First-principles data

r2SCAN predicts that a BaZnSb2(301) slab (space group Pnma) has a γ_surf of 0.4 J/m^2.